First-principles data

We ran r2SCAN on an O atom (bonded to 1 In, 2 Ga and 1 Zn; 3.38 Å from the defect) at an O vacancy holding one H (charge -1; as H on metal; the missing O was bonded to 2 In, 1 Ga and 1 Zn; nearest metals Ga at 1.6 Å, In at 2.1 Å, In at 2.2 Å, Zn at 2.9 Å and Zn at 3.0 Å) in a-InGaZnO (In:Ga:Zn = 3:2:1) (remark: not checked against measurements; a learned potential made the glass; it may ionize in a larger cell; metals trap two of the electrons, and in HSE06 such forms are almost never as stable as charge +1; without the cell's charged background, about 0.2 eV higher per unit of positive charge; with the core hole its sign may differ) and found that its initial-state O 1s binding-energy shift (relative to its element's mean in the defect-free film) is 0.00 eV and its initial-state O 1s binding-energy shift (relative to the same atom without the defect) is -0.17 eV. We ran HISS on Si_Hf in zircon-type hafnium silicate (overall spin moment 2 μB when the defect charge is +2, 1 μB when it is +1) (remark: the same atoms are lower as another defect; such values missed their lab check) and found that its vertical emission energy if radiative (electron capture at charge +2) is 5.76 eV and its vertical photoionization energy (hole release from charge +2) is 2.45 eV. When the second transition state in the aqueous cleavage of the Si-O bond of Si(NH2)(OH)2-OSiH3 (a cluster model of silicon oxynitride) by HF with H3PO4 (3 further explicit waters, etchant at 1 mol/L, its parts already together, associative path; at this point: Si-O breaks and 2 H transfers) is calculated with ωB97M-V/SMD//B3LYP-D4, the Si-O Wiberg bond order (bond to the leaving group) is 0.20, the intrinsic atomic orbital charge on the central Si is 1.95 e and the intrinsic atomic orbital charge on the leaving O is -0.88 e. When layered hexagonal (held flat) ZnS with Mg on 4.17% of the cation sites (stress-free, one quasi-random Zn46Mg2S48 cell) is calculated with PBEsol (remark: not checked against measurements), the lattice constant a is 3.956 Å and the lattice constant c is 5.685 Å. When the band of the bend of OH bonded to Si (mixed with the motion of the slab's own bonds; Si-O stretch of OH bonded to Si; 8 modes per cell) at the reacting site before the step O-H* + HfCl4 → O-HfCl3* + HCl on OH-terminated Si(111) (one OH per surface Si atom) (supercell cross-section 1.2 nm²) is calculated with rev-vdW-DF2 (remark: not checked against measurements; an idealized termination), the infrared intensity (per cell, field normal to the surface) is 260 km/mol. When H_i defect in amorphous In-Hf-Zn oxide, cation ratio In:Hf:Zn = 3:1:2 (O–(2 Hf, 1 Zn) sites, mean value) is calculated with r2SCAN (remark: a learned potential made the glass; not checked against measurements), the energy relative to the average O site (charge +1) is -0.08 eV. When the reactant complex of the gas-phase ligand exchange NbCp(CO)4 + AlH3 → NbH(CO)4 + AlH2Cp (spin multiplicity 1) is calculated with ωB97X-D3(BJ), the Al-C distance (bond that the reaction forms) is 4.22 Å and the Al-C Mayer bond order (bond that the reaction forms) is 0.00. We ran PBEsol on a single copper adatom supported on monolayer HfSe2 in the 1T phase (remark: the same calculation in r2SCAN+rVV10 missed its lab check on barriers) and found that its hopping diffusion barrier in the easiest direction is 0.688 eV. When the post-reaction complex of the ligand exchange NbCl5 + In(CH3)3 → Nb(CH3)Cl4 + In(CH3)2Cl in the gas phase (spin multiplicity 1) is calculated with ωB97M-V//ωB97X-D3(BJ) (remark: not checked against measurements), the enthalpy at 298 K relative to the separated reactants is -124.1 kJ/mol. We ran ωB97M-V/C-PCM//B3LYP-D4 on the aqueous oxidation of the Si-Si bond of SiH3-SiH3 (a cluster model of silicon) by H2O2 (6 further explicit waters, etchant at 1 mol/L, multistep oxidation) (remark: this method missed its lab check; the change with temperature is unreliable) and found that its log10 of the Eyring rate per bond in s⁻¹ (80 °C, 1 mol/L of etchant) is -8.9. We ran B3LYP-D4/C-PCM with no outer waters on [Ru(C2H3O2)(OH)(H2O)4](aq) (octahedral, singlet, ligand bound by 1 carboxyl O; ligand, in any protonation state: acetate) and found that its O-H bond length of the most positive H is 0.971 Å, its zero-point energy is 429.0 kJ/mol and its coordination number of Ru is 6. We ran r2SCAN on the Hf_Y–Si_Y complex in C-type yttria (charge -1, C1 symmetry, atom: the defect's Si, with 2 O as neighbours) and found that its single-atom (Einstein) wavenumber (stiffest axis, with all other atoms held) is 489 cm-1, its single-atom (Einstein) wavenumber (middle axis, with all other atoms held) is 417 cm-1 and its single-atom (Einstein) wavenumber (softest axis, with all other atoms held) is 215 cm-1. We ran optB88-vdW//rev-vdW-DF2 on the net reaction ZrF4(g) + 4SiCl4(g) + 8H2(g) = ZrSi2(s) + 2SiF2(g) + 16HCl(g) (remark: this method missed its lab check, putting depositions too far uphill) and found that its electronic reaction energy is 15.22 eV, its reaction free energy with each gas at 1 bar (200 °C) is 11.14 eV, its reaction free energy with each gas at 1 bar (300 °C) is 10.30 eV and its reaction free energy with each gas at 1 bar (400 °C) is 9.47 eV. When a C atom (bonded to 3 C and As) of intact adsorbed AsH2(tBu) on adsorbate-free Cu (111) facet (adsorbate coverage of 1.14 per nm²) is calculated with r²SCAN+rVV10, the bond length C-C is 1.52 Å, the bond length C-As is 2.01 Å and the height above the adsorbate-free surface's top heavy atom is 3.7 Å. We ran HSE06-D3(BJ)//r²SCAN+rVV10 on the reaction Ga* + Al(C2H5)3(g) → [1 Al in Ga's place]* + Ga(C2H5)3(g) at a top Ga atom (originally bonded to 3 O) on bare β-Ga2O3(010) (1.37 nm² cell) (remark: not checked against measurements; the surface is metastable, as it has a lower form) and found that its reaction energy of the conversion is -2.50 eV. We ran HSE06 on r²SCAN geometries on an O atom (bonded to 2 Ga and 1 Zn; 2.45 Å from the defect) at an O vacancy with one H 2.2 Å away (charge -1; as H on metal; the missing O was bonded to 2 Ga and 1 Zn; the metals nearest to the vacant site are Ga at 1.2 Å, Zn at 1.9 Å, Ga at 2.4 Å, Ga at 2.7 Å and Zn at 3.1 Å) in amorphous GaZnO_x (Ga/Zn = 2/1) (remark: such values missed their lab check; a learned potential made the glass; metals trap two of the electrons) and found that its quadrupole coupling C_Q of ¹⁷O is 4.06 MHz. We ran RPBE ΔSCF on r²SCAN+rVV10 geometries on a Cl atom (bonded to W, and to Rh of the surface) of intact adsorbed WOCl4 on adsorbate-free Rh (111) facet (adsorbate coverage of 1.01 per nm²) (remark: not checked against measurements; partly dissociated, with a bond stretched by over 18%; at best metastable, as a reacted form is lower) and found that its core-level Cl 2p3/2 binding-energy shift (relative to Cl bonded to W in gaseous WOCl4, after adding the adsorbate-free surface's work function) is -1.99 eV. We ran r2SCAN on polar orthorhombic (Pca21) ZrO2 with La on 3.12% of the cation sites and H on 1.56% of the anion sites (zero external stress, single Zr31LaO63H SQS cell, concerted ferroelectric switching by O migration across the cation layers via Pbcm) (remark: the same calculation in r2SCAN+rVV10 missed its lab check; real films switch at far lower fields) and found that its intrinsic coercive field from the path's steepest slope (forward) is 14.4 MV/cm and its intrinsic coercive field from the path's steepest slope (backward) is 14.4 MV/cm. We ran RPBE//r²SCAN+rVV10 on the reaction La-O-H* + TiCl4 → La-O-TiCl3* + HCl (next cycle's ligand exchange; following O-H* + LaCp3 → O-La(C5H5)2* + CpH and then O-La(C5H5)2* + H2O → O-La(C5H5)(OH)* + CpH and then O-La(C5H5)(OH)* + H2O → O-La(OH)2* + CpH; the grafted La is bonded to two O and two OH of the surface) on α-cristobalite SiO2(101) slab with 4.9 single Si–OH groups per square nanometer of surface (slab area 1.63 nm² per cell) (remark: r2SCAN+rVV10 missed its lab check on barriers; a lower path may exist; the starting surface has a lower form) and found that its activation barrier (from the adsorbed state) is 0.53 eV, its transition-state energy (relative to the separated reactants) is -0.23 eV, its reverse barrier (from the adsorbed products) is 0.22 eV and its overall barrier (largest rise from any state to a later one, desorption included) is 0.53 eV. When polar orthorhombic (Pca21) ZrO2 with N on 3.12% of the anion sites and compensating vacancies on 1.56% of the O sites ((111) film at -2% biaxial strain, Zr32O61N2 cell, uniform polarization reversal with the polar and spacer layers swapping roles) is calculated with r2SCAN (remark: not checked against measurements), the switching barrier is 47.8 meV per formula unit, the energy of the reversed state relative to the start, with the dopants left in place is 42.0 meV per formula unit and the spontaneous polarization (half the charge switched along c) is 51.2 μC/cm². We ran r²SCAN+rVV10 on rev-vdW-DF2 geometries on an ordered monolayer of the phosphonic acid C12H11O3P (R-PO(OH)2 → RPO3H* + H*, R = biphenyl-4-yl, H* on a surface anion) on bare AlN(10-10) surface (Γ = 4.32 molecules nm⁻², 2/cell) (remark: not checked against measurements; protons moved, so the layer isn't quite the equation's product; the molecules pull a cation off the surface, and may etch it) and found that its reaction energy per molecule (from the uncoated surface and the gas, negative if favourable) is -6.56 eV. We ran r2SCAN on (111) cleavage through a layer of interstitial N in cubic iridium in Fm-3m, No. 225 (3.91 N atoms/nm² (1 per 4 primitive surface cells), charge-neutral supercell, cleaved between atomic layers 2.22 Å apart) and found that its traction (at a rigid opening of 0.25 Å) is 34.6 GPa, its traction (at a rigid opening of 0.37 Å) is 37.3 GPa, its traction (at a rigid opening of 0.45 Å) is 36.6 GPa, its traction (at a rigid opening of 0.65 Å) is 30.4 GPa, its traction (at a rigid opening of 0.9 Å) is 21.1 GPa and its traction (at a rigid opening of 1.4 Å) is 8.96 GPa. When the B_Mg–Na_Mg complex in rocksalt magnesium oxide (charge -1, spin 1/2, about Cs symmetry, nucleus: Na with 6 O at 2.17 to 2.23 Å and 1 B at 2.56 Å, part of the defect, 2.56 Å from the atom with the most spin) is calculated with DD-PBE0 on HSE06 geometries, the quadrupole coupling eQVzz/h of ²³Na is -1.10 MHz and the net spin on the atom (in its Voronoi cell) is 0.004 electrons. When a C atom (bonded to H and 2 C, and to Si and Co of the surface) of intact adsorbed NiCp2 on bare CoSi2(111), ending in a Si-Co-Si trilayer (coverage 0.91 per nm²) is calculated with PBEsol ΔSCF on r²SCAN+rVV10 geometries (remark: its lab check passed, but had no case like this; partly dissociated, with a bond stretched by over 18%), the core-level C 1s binding energy (from the Fermi level, calibrated to one measured line) is 284.55 eV. When the aqueous-phase ligand exchange between [Ti(C2O4)(OH)2(H2O)2] and C2H2O4 yielding [Ti(C2O4)2(H2O)3] + H2O (ligand, in any protonation state: oxalate) is calculated with ωB97M-V/C-PCM//B3LYP-D4 with no outer waters (remark: not checked against measurements, and ωB97M-V/SMD's mean absolute error on binding constants is 9.3 log units), the log10 of the equilibrium constant at 25 °C is -3.4. When V_Se near the a-Al2O3/1L-WSe2 interface (1.5 Å into the monolayer WSe2 from interface 2, at a site bonded to 3 W, Fermi level at the VBM of monolayer WSe2, against trigonal Se) is calculated with HSE06+D3(BJ) (remark: one site in one model; not converged with the cell's size; not checked against measurements), the formation energy (charge -2) is 6.54 eV. We ran HSE06 on As on Si's site with added H near the interface of SiO2 on Si0.75Ge0.25(001) strained to Si (3.5 Å into the Si0.75Ge0.25 from interface 1) (remark: one site in one model; the passivant doesn't stay bonded at the defect; its depth differs with its charge; not checked against measurements) and found that its binding energy (positive if bound) relative to interstitial H 8.3 Å into the Si0.75Ge0.25 (Fermi level at the VBM of Si0.75Ge0.25) is -0.38 eV, its binding energy (positive if bound) relative to interstitial H 8.3 Å into the Si0.75Ge0.25 (Fermi level at mid-gap of Si0.75Ge0.25) is 0.54 eV and its binding energy (positive if bound) relative to interstitial H 8.3 Å into the Si0.75Ge0.25 (Fermi level at the CBM of Si0.75Ge0.25) is 0.54 eV. When an O atom (bonded to 1 In, 1 Ga and 2 Zn at 1.83 to 2.32 Å) in a-InGaZnO (In:Ga:Zn = 2:1:2) (defect-free, melt-quenched sample 7) is calculated with r2SCAN (remark: such values missed their lab check; a learned potential made the glass), the quadrupole coupling C_Q of ¹⁷O is -3.83 MHz and the field-gradient asymmetry η is 0.52. When monoclinic Hf0.5Zr0.5O2 (P21/c) alloyed with La and P at 3.12% and 3.12% of the metal sites, respectively (stress-free, Hf15Zr15LaPO64 SQS supercell, one configuration) is calculated with r²SCAN+rVV10 (remark: not checked against measurements), the shortest edge of the pseudocubic cell is 5.151 Å, the middle edge of the pseudocubic cell is 5.188 Å and the longest edge of the pseudocubic cell is 5.322 Å. When the Si-Cl cleavage reaction between the HF2⁻ anion and halogen-etched silicon in aqueous media (cluster model: Si(SiH3)3-Cl) (no extra explicit waters, [etchant] = 1 mol/L, by an associative mechanism) is calculated with LC-ωPBE-D3(BJ)/SMD//B3LYP-D4 (remark: this method missed its lab check; no saddle was found, so a constrained structure stands in for it; with so few waters the separated reactants lie too high, so the etchant seems too reactive), the Gibbs energy of the second transition state relative to the separated reactants (Si-Cl breaks, 25 °C) is -4.3 kJ/mol. We ran r²SCAN+rVV10 on a free-standing (100) film of 6 cation layers cut from polar orthorhombic (Pca21) ZrO2 (polar axis c, 1×2 cell, bare, doped with 1 N for O and 1 F for O per 51 Å² cell, dopants in the middle layers) (remark: not checked against measurements; the doped film is only metastable) and found that its mean number of cations bound to F is 3, its mean bond length of F is 2.250 Å, its mean Bader charge of F is -0.82 e, its mean number of cations bound to N is 4, its mean bond length of N is 2.160 Å and its mean Bader charge of N is -1.68 e. We ran r²SCAN+rVV10 on a freestanding Hf0.5Zr0.5O2 membrane with (101) faces and 8 cation layers, derived from the centrosymmetric Pbcn polymorph (Miller indices referred to a 4.9 × 5.7 × 5.2 Å cell, alternating Hf and Zr planes, 2 H2O adsorbed per 41 Å² cell on each surface) (remark: not checked against measurements; it may have no barrier to the lower form; sensitive to the arrangement of H; only metastable) and found that its spacing between cation layers 7 and 8 (counted from the face with the higher vacuum level) is 1.665 Å.